Formula, System, Functional, Remark, Result
amorphous In-Ga-O with In:Ga = 2:1, "Ga atom (with a share of the trapped electrons; neighbours O at 1.91, 2.01, 2.09 and 2.29 Å; nearest metal Ga at 2.92 Å; 1.55 Å from the defect) at an O vacancy (charge 0; the missing O was bonded to 2 In and 2 Ga; nearest metals Ga at 1.6 Å, In at 2.1 Å, Ga at 2.2 Å, In at 2.4 Å and Ga at 3.4 Å)", r2SCAN, such values missed their lab check; a learned potential made the glass; the structure isn't a minimum in HSE06, nuclear quadrupole coupling constant C_Q of ⁷¹Ga 20.5 MHz; asymmetry parameter of the nuclear quadrupole interaction 0.74
amorphous Ga-Zn-O with Ga:Zn = 1:1, "Ga atom (bonded to 4 O at 1.80 to 1.87 Å) (the higher in coupling of 2 such), defect-free, quenched sample 7", HSE06 on r²SCAN geometries, such values missed their lab check; a learned potential made the glass, nuclear quadrupole coupling constant C_Q of ⁷¹Ga -12.6 MHz
amorphous Ga-Zn-O with Ga:Zn = 5:1, "Ga atom (bonded to 4 O at 1.81 to 1.88 Å) (the 3rd highest in coupling of 4 such), defect-free, quenched sample 6", HSE06 on r²SCAN geometries, such values missed their lab check; a learned potential made the glass, nuclear quadrupole coupling constant C_Q of ⁷¹Ga 13.9 MHz
amorphous In-Ga-O with In:Ga = 1:2, "Ga atom (bonded to 4 O; 3.32 Å from the defect) at interstitial H (charge -1; as H on metal; nearest metals Ga at 1.5 Å, Ga at 2.5 Å, Ga at 3.0 Å, Ga at 3.1 Å and Ga at 3.3 Å)", HSE06 on r²SCAN geometries, such values missed their lab check; a learned potential made the glass; usually not the lowest form at this charge, nuclear quadrupole coupling constant C_Q of ⁷¹Ga 21.5 MHz
amorphous In-Ga-O with In:Ga = 1:5, "Ga atom (bonded to 4 O; 3.89 Å from the defect) at an O vacancy (charge +2; the missing O was bonded to 2 In and 2 Ga; nearest metals Ga at 1.7 Å, Ga at 2.2 Å, In at 2.5 Å, In at 2.9 Å and Ga at 3.1 Å)", LAK on r²SCAN geometries, such values missed their lab check; a learned potential made the glass; includes a lasting rearrangement of the glass, nuclear quadrupole coupling constant C_Q of ⁷¹Ga 19.5 MHz
Ga2O3 in the amorphous state, "Ga atom (bonded to 5 O at 1.84 to 2.25 Å), defect-free, quenched sample 6", r2SCAN, such values missed their lab check; a learned potential made the glass, nuclear quadrupole coupling constant C_Q of ⁷¹Ga -12.3 MHz; asymmetry parameter of the nuclear quadrupole interaction 0.10
amorphous Ga-Zn-O with Ga:Zn = 2:1, "Ga atom (bonded to 5 O; to 4 O without the defect; 3.62 Å from the defect) at an O vacancy (charge +2; the missing O was bonded to 2 Ga and 1 Zn; nearest metals Ga at 1.9 Å, Ga at 2.0 Å, Zn at 2.0 Å, Zn at 3.2 Å and Ga at 3.3 Å)", HSE06 on r²SCAN geometries, such values missed their lab check; a learned potential made the glass; includes a lasting rearrangement of the glass, nuclear quadrupole coupling constant C_Q of ⁷¹Ga 13.4 MHz
amorphous Ga-Zn-O with Ga:Zn = 1:2, "Ga atom (bonded to 5 O; 3.73 Å from the defect) at interstitial H (charge -1; as H on metal; nearest metals Zn at 1.6 Å, Ga at 2.9 Å, Zn at 3.0 Å, Zn at 3.2 Å and Ga at 3.4 Å)", r2SCAN, such values missed their lab check; a learned potential made the glass; usually not the lowest form at this charge, nuclear quadrupole coupling constant C_Q of ⁷¹Ga 20.2 MHz; asymmetry parameter of the nuclear quadrupole interaction 0.63
amorphous Ga-Zn-O with Ga:Zn = 1:5, "Ga atom (bonded to 5 O; to 4 O without the defect; 3.93 Å from the defect) at interstitial H (charge +1; as a hydroxyl; nearest metals Zn at 2.3 Å, Zn at 2.4 Å, Zn at 2.4 Å, Ga at 2.6 Å and Zn at 3.1 Å)", r2SCAN, such values missed their lab check; a learned potential made the glass; includes a lasting rearrangement of the glass, nuclear quadrupole coupling constant C_Q of ⁷¹Ga -21.2 MHz; asymmetry parameter of the nuclear quadrupole interaction 0.18
amorphous In-Ga-Zn-O (In:Ga:Zn = 1:4:1), "Ga atom (bonded to 4 O at 1.82 to 1.97 Å), defect-free, quenched sample 6", r2SCAN, such values missed their lab check; a learned potential made the glass, nuclear quadrupole coupling constant C_Q of ⁷¹Ga 25.1 MHz; asymmetry parameter of the nuclear quadrupole interaction 0.87
InGaZnO4 quenched into the amorphous state at 3 K ps⁻¹, "Ga atom (bonded to 4 O; 3.71 Å from the defect) at an O vacancy holding one H (charge +1; as H on metal; the missing O was bonded to 1 In, 1 Ga and 1 Zn; nearest metals Ga at 1.9 Å, Zn at 1.9 Å, In at 2.2 Å, Ga at 3.5 Å and Ga at 3.5 Å)", r2SCAN, such values missed their lab check; a learned potential made the glass, nuclear quadrupole coupling constant C_Q of ⁷¹Ga -24.8 MHz; asymmetry parameter of the nuclear quadrupole interaction 0.66
amorphous In-Ga-Zn oxide (In:Ga:Zn = 2:3:1), "Ga atom (bonded to 5 O; to 4 O without the defect; 2.52 Å from the defect) at interstitial H (charge +1; as a hydroxyl; nearest metals Ga at 2.5 Å, In at 2.6 Å, In at 2.8 Å, In at 2.8 Å and In at 3.1 Å)", r2SCAN, such values missed their lab check; a learned potential made the glass, nuclear quadrupole coupling constant C_Q of ⁷¹Ga -23.2 MHz; asymmetry parameter of the nuclear quadrupole interaction 0.54
amorphous In-Ga-Zn-O (In:Ga:Zn = 3:2:1), "Ga atom (bonded to 4 O at 1.82 to 1.86 Å), defect-free, quenched sample 7", r2SCAN, "such values missed their lab check; a learned potential made the glass; the sign means little, as η is near 1", nuclear quadrupole coupling constant C_Q of ⁷¹Ga 8.0 MHz; asymmetry parameter of the nuclear quadrupole interaction 0.93
amorphous In-Ga oxide (In:Ga = 3:1), "Ga atom (with a share of the trapped electrons; neighbours O at 1.84, 1.90 and 1.99 Å; nearest metal In at 2.82 Å; 1.6 Å from the defect) at an O vacancy with one H 2.3 Å away (charge -1; as H on metal; the missing O was bonded to 4 In; the metals nearest to the vacant site are Ga at 1.6 Å, In at 2.2 Å, In at 2.3 Å, In at 2.6 Å and In at 3.7 Å)", LAK on r²SCAN geometries, "such values missed their lab check; a learned potential made the glass; it may ionize in a larger cell; metals trap two of the electrons, and in HSE06 such forms are almost never as stable as charge +1; the sign means little, as η is near 1", nuclear quadrupole coupling constant C_Q of ⁷¹Ga 26.0 MHz; asymmetry parameter of the nuclear quadrupole interaction 0.92
amorphous In-Ga-O with In:Ga = 1:1, "Ga atom (bonded to 4 O at 1.82 to 1.90 Å), defect-free, quenched sample 7", HSE06 on r²SCAN geometries, such values missed their lab check; a learned potential made the glass, nuclear quadrupole coupling constant C_Q of ⁷¹Ga -14.9 MHz
amorphous In-Ga-Zn oxide (In:Ga:Zn = 1:3:6), "Ga atom (bonded to 4 O at 1.81 to 1.86 Å), defect-free, quenched sample 8", r2SCAN, such values missed their lab check; a learned potential made the glass, nuclear quadrupole coupling constant C_Q of ⁷¹Ga 17.6 MHz; asymmetry parameter of the nuclear quadrupole interaction 0.57